DFT results

1. TiCl* + H* → Ti* + HCl* on an Al-terminated Al₃Ti(110) slab: harmonic transition-state theory on rev-vdW-DF2 (remark: this method missed its lab check on barriers) log10 of the backward rate constant in s⁻¹ (300 °C, per site at unit coverages) 11.9
2. breakdown of CH₃C already adsorbed on Ni/Si-terminated NiSi(111) into CH₃* and adsorbed C: harmonic transition-state theory on optB88-vdW//rev-vdW-DF2 (remark: the same calculation in rev-vdW-DF2 missed its lab check on barriers; the surface itself rearranges) log10 of the backward rate constant in s⁻¹ (300 °C, per site at unit coverages) -6.9
3. reaction cyclo[CCCHCHCH]* → CHCHCCCH* on Co/Si-terminated CoSi(100) precovered with 16.2 Si per nm², 1.17 nm² cell: harmonic transition-state theory on rev-vdW-DF2 (remark: this method missed its lab check on clean surfaces' barriers; the surface itself rearranges; the layer rearranges into a lower form than its reference; an adsorbed state may be short-lived; the barrier may be far too high, as the path may not begin at the reactant's lowest pose; the layer is metastable) log10 of the backward rate constant in s⁻¹ (300 °C) -0.9
4. the reaction SiH4* → SiH3* + H* on Mo(110) precovered with 3.6 Br per nm², 1.12 nm² cell: harmonic transition-state theory on optB88-vdW//rev-vdW-DF2 (remark: the same calculation in rev-vdW-DF2 missed its lab check on clean surfaces' barriers; an adsorbed state may be short-lived) log10 of the backward rate constant in s⁻¹ (300 °C, per site at unit coverages) 7.6
5. surface decomposition of CHOH* to HCO* + H* on the Si termination of tetragonal-phase WSi₂(112): harmonic transition-state theory on r²SCAN+rVV10//rev-vdW-DF2 (remark: the same calculation in rev-vdW-DF2 missed its lab check on barriers) log10 of the backward rate constant in s⁻¹ (300 °C, per site at unit coverages) 0.6
6. reaction Cu(CH3C(O)CHC(CH2)O)(P(CH3)3)* → Cu(P(CH3)3)* + CH3C(O)CHC(CH2)O* on Al-terminated θ-CuAl2(001): harmonic transition-state theory on RPBE//rev-vdW-DF2 (remark: no saddle was found on the path; a reactant or product has no intact minimum) log10 of the backward rate constant in s⁻¹ (300 °C, per site at unit coverages) 4.9
7. C2* → 2 C* on the Si-terminated CoSi₂(111) surface: harmonic transition-state theory on RPBE//rev-vdW-DF2 (remark: the surface itself rearranges; the saddle has no imaginary mode on a rigid slab; the barrier may be too low, as DFT didn't follow the whole path) log10 of the backward rate constant in s⁻¹ (300 °C, per site at unit coverages) 9.1
8. cyclo[CH(SiI)CHCHCHCH]* -> cyclo[CH(Si)CHCHCHCH]* + I* on Si-terminated TaSi₂(101̄2): harmonic transition-state theory on rev-vdW-DF2 (remark: this method missed its lab check on barriers; the surface itself rearranges; the barrier may be too low, as DFT didn't follow the whole path) log10 of the backward rate constant in s⁻¹ (300 °C, per site at unit coverages) 5.4
9. elementary step Al(C₂H₅)₃F* + IrF₅* → Al(C₂H₅)₂F* + Ir(C₂H₅)F₅* on Al/Ir-terminated IrAl(110): harmonic transition-state theory on RPBE//rev-vdW-DF2 (remark: a lower path, on which other bonds change too, may exist; only an estimate, as no saddle converged; further bonds break past the saddle) log10 of the backward rate constant in s⁻¹ (300 °C, per site at unit coverages) -12.1
10. reaction Ir(C2H4)2(Cp)* → Ir(C2H4)(Cp)* + C2H4* on Ir(111): harmonic transition-state theory on RPBE//rev-vdW-DF2 (remark: only an estimate, as no saddle converged) log10 of the backward rate constant in s⁻¹ (300 °C, per site at unit coverages) -9.6, log10 of the reaction probability per collision from the gas (300 °C) -18.1
11. surface decomposition of MoO₂Br* to MoOBr* + O* on the Si termination of tetragonal-phase MoSi₂(112): harmonic transition-state theory on optB88-vdW//rev-vdW-DF2 (remark: the same calculation in rev-vdW-DF2 missed its lab check on barriers) log10 of the backward rate constant in s⁻¹ (300 °C, per site at unit coverages) 3.0
12. SiCl₂I(a) → SiClI(a) + Cl(a) step on the C49-TiSi₂(021) slab terminated by Si (bulk cell with a < c < b): harmonic transition-state theory on optB88-vdW//rev-vdW-DF2 (remark: the same calculation in rev-vdW-DF2 missed its lab check on barriers; the barrier may be far too high, as the path may not begin at the reactant's lowest pose) log10 of the backward rate constant in s⁻¹ (300 °C, per site at unit coverages) 3.0
13. reaction Ni(iPr-dad)2* → Ni(CH3CH(CH3)NCHCNCH(CH3)CH3)(iPr-dad)* + H* on Si-terminated NiSi2(111), iPr-dad: 1,4-diisopropyl-1,4-diazabutadiene: harmonic transition-state theory on RPBE//rev-vdW-DF2 log10 of the backward rate constant in s⁻¹ (300 °C, per site at unit coverages) -5.5, log10 of the reaction probability per collision from the gas (300 °C) -20.1
14. the reaction O2* → 2 O* on Ru(0001) precovered with 1.9 (EtCp) per nm², 1.59 nm² cell: harmonic transition-state theory on rev-vdW-DF2 (remark: this method missed its lab check on clean surfaces' barriers; no saddle, as the path falls straight to the products) log10 of the backward rate constant in s⁻¹ (300 °C, per site at unit coverages) -15.7
15. reaction TiHBr₃* + H* → TiBr₃* + H₂* on Al-terminated γ-TiAl(110): harmonic transition-state theory on RPBE//rev-vdW-DF2 (remark: may include the slab's own magnetism; the saddle is only one stage's, and another may be higher; a lower path, on which other bonds change too, may exist; DFT didn't follow the whole path) log10 of the backward rate constant in s⁻¹ (300 °C, per site at unit coverages) 4.2
16. Si₃H₈* + Br* → SiH₃SiH₂SiH₂* + HBr* on Si-terminated Mo₅Si₃(110): harmonic transition-state theory on r²SCAN+rVV10//rev-vdW-DF2 (remark: the same calculation in rev-vdW-DF2 missed its lab check on barriers; a bond is so stretched that an adsorbate may be little more than its pieces; only an estimate, as no saddle converged; a reactant or product has no intact minimum) log10 of the backward rate constant in s⁻¹ (300 °C, per site at unit coverages) 12.8
17. Rh(CO)₄* dissociation to Rh(CO)₃* + CO* on CO-precovered Rh(111) (4.0 CO nm⁻²), 1.01 nm² cell: harmonic transition-state theory on RPBE//rev-vdW-DF2 log10 of the backward rate constant in s⁻¹ (300 °C, per site at unit coverages) 11.1
18. bond-breaking step that turns adsorbed Al(CH₃)₃Br into adsorbed Al(CH₃)₃ plus bromine adatom on Al/Sc-terminated Al₃Sc(111): harmonic transition-state theory on r²SCAN+rVV10//rev-vdW-DF2 (remark: the same calculation in rev-vdW-DF2 missed its lab check on barriers) log10 of the backward rate constant in s⁻¹ (300 °C, per site at unit coverages) 8.6
19. splitting of surface-bound SiH₃OC(CH₃)(CHC(CH₃)(O)) into surface-bound acac and SiH₃ fragments on the RuSi(110) slab (structure type CsCl) terminated by Ru and Si, acac: acetylacetonate: harmonic transition-state theory on optB88-vdW//rev-vdW-DF2 (remark: the same calculation in rev-vdW-DF2 missed its lab check on barriers; it probably has a faster way to split) log10 of the backward rate constant in s⁻¹ (300 °C, per site at unit coverages) 6.2, log10 of the reaction probability per collision from the gas (300 °C) 0.0
20. reaction Co(acac)3* → Co(CH3C(O)CHC(CH2)O)(acac)2* + H* on Al/Co-terminated CoAl(110), acac: acetylacetonate: harmonic transition-state theory on r²SCAN+rVV10//rev-vdW-DF2 (remark: the same calculation in rev-vdW-DF2 missed its lab check on barriers; close to its periodic image, so may depend on the cell's size; the slab's lower magnetic state isn't used) log10 of the backward rate constant in s⁻¹ (300 °C, per site at unit coverages) 0.9
21. NH₂* + O* -> NH* + OH* on Al/Ni-terminated NiAl (110): harmonic transition-state theory on optB88-vdW//rev-vdW-DF2 (remark: the same calculation in rev-vdW-DF2 missed its lab check on barriers) log10 of the backward rate constant in s⁻¹ (300 °C, per site at unit coverages) 5.6
22. the reaction PH* → H* + P* on Mo/N-terminated β-Mo2N(001): harmonic transition-state theory on r²SCAN+rVV10//rev-vdW-DF2 (remark: the same calculation in rev-vdW-DF2 missed its lab check on barriers; the saddle is mainly another motion than the bond's breaking) log10 of the backward rate constant in s⁻¹ (300 °C, per site at unit coverages) 5.2
23. decomposition of adsorbed SiIOCH(CH₂N(CH₃)₂)(CH₃) to adsorbed dmap and SiI on Ni-terminated δ-phase Ni₂Si(100) (lattice parameters b < a < c), dmap: 1-dimethylamino-2-propoxide: harmonic transition-state theory on rev-vdW-DF2 (remark: this method missed its lab check on barriers; a bond is so stretched that an adsorbate may be little more than its pieces; further bonds break past the saddle) log10 of the backward rate constant in s⁻¹ (300 °C, per site at unit coverages) 6.3
24. splitting of surface-bound SiI₃N(C(CH₃)(NCH₃))(CH₃) into surface-bound SiI₂N(C(CH₃)(NCH₃))(CH₃) and one I adatom on the IrSi(011) slab terminated by silicon (bulk cell edges b < a < c): harmonic transition-state theory on optB88-vdW//rev-vdW-DF2 (remark: the same calculation in rev-vdW-DF2 missed its lab check on barriers) log10 of the backward rate constant in s⁻¹ (300 °C, per site at unit coverages) -8.6, log10 of the reaction probability per collision from the gas (300 °C) 0.0